Simulation summary

Q: What does r2SCAN+rVV10, for the best-conducting or the mean polarisation give for Bi2Pt2Li3 [Pmn2_1, #31] (remark: above a zero of ε1 at 2.47 eV that is too damped to count)?
A: The first plasmon energy E_p (best-conducting or mean polarisation) is 13.66 eV.

Q: What does DFT (r2SCAN) give for LaPdSi2P [I4mm]?
A: The V/N is 18.2 Å³/atom.

Task: estimate the r2SCAN+rVV10 result for ordered In0.5Al0.5Te [Pmn2_1, #31].
Answer: ρ 5.43 g/cm³, ΔE vs. competing phases 88 meV per atom and E_coh 3.21 eV per atom

Q: What does DFT (r2SCAN) give for BeGeO3 [Cc, #9]?
A: The optical permittivity ε_opt is 2.89, the frequency of the lowest Γ-point optical mode is 160 cm^-1, the wavenumber of the highest vibrational mode at the Brillouin zone center with TO–LO splitting is 1153 cm^-1 and the average polar-mode frequency ⟨ω⟩ is 362 cm^-1.

Task: estimate the DFT (PBEsol) result for LiGaH4 [I-42m].
Answer: ρ 2.27 g/cm³

Task: estimate the Boltzmann equation in r2SCAN result for TmPS [Pnma, #62] (temperature: 300).
Answer: average κ_L at 300 K (BTE, r2SCAN) 6.60 W m-1 K-1, κ_lat along the lowest-conductivity axis (T = 300 K, r²SCAN) 3.21 W m-1 K-1, r2SCAN anisotropy ratio (max/min) of the lattice thermal conductivity κ_L at 300 K 2.7, average frequency-normalised phonon broadening at 300 K at the r2SCAN level 0.9 % and off-diagonal share of the lattice thermal conductivity at 300 K from r2SCAN Boltzmann transport 3 %

Experimentally, InLiS2 (orthorhombic, Pna21) has a band gap of 3.57 eV.
Task: estimate the HSE06+D3 result for InLiS2 [P-4m2, #115].
Answer: calculated band gap 3.09 eV

Experimentally, Na2SO4 (thenardite, Fddd) has a formation enthalpy of -1387 kJ/mol.
Q: What does DFT (r2SCAN) give for Na2SO4 [I-42m, #121]?
A: The formation energy per atom is -1.93 eV per atom.

Experimentally, PdBiTe (michenerite, P213) has a density of 10 g/cm³ (calculated from X-ray cell).
Task: estimate the r2SCAN+rVV10 result for PdBiTe [P-3m1, #164].
Answer: ρ 9.61 g/cm³, E_coh 3.44 eV per atom and N(E_F) 0.417 per eV per atom

Q: What does r2SCAN+rVV10 give for NaBi(IO3)4 [Cc]?
A: The ρ is 5.62 g/cm³, the ΔE vs. competing phases is 0 meV per atom and the E_coh is 3.13 eV per atom.

Task: estimate the r2SCAN+rVV10 result for SrLiP [P4/nmm, #129].
Answer: formation energy per atom -1.16 eV per atom

Q: What does DD-RSH-CAM with spin-orbit coupling give for LiGeBr3 [R3c, #161]?
A: The calculated bandgap difference (lowest direct − fundamental, DD-RSH-CAM) is 0.00 eV.